Task: estimate the TASK result for an O vacancy near the interface of orthorhombic Hf₀.₅Zr₀.₅O₂(100) on amorphous Al₂O₃ (0.1 Å into the amorphous Al2O3 from interface 2, at a site bonded to 2 Al + 1 Hf + 1 Zr) (remark: one site in one model; the same calculation in HSE06 missed its lab check).
Answer: transition level above valence band of orthorhombic Hf0.5Zr0.5O2 (0/-1) 4.68 eV

Task: estimate the HSE result for H interstitial near the o-Hf₀.₅Zr₀.₅O₂(100)/a-SiO₂ interface (1.8 Å into the amorphous SiO2 from interface 1, bonded to 1 O at charge +1, bonded to 1 Si at charge -1) (remark: one site in one model; this method missed its lab check).
Answer: transition level above valence band of orthorhombic Hf0.5Zr0.5O2 (+1/-1) 3.70 eV, transition level below conduction band of orthorhombic Hf0.5Zr0.5O2 (+1/-1) 1.87 eV, transition level above valence band of amorphous SiO2 (+1/-1) 4.22 eV and transition level below conduction band of amorphous SiO2 (+1/-1) 3.25 eV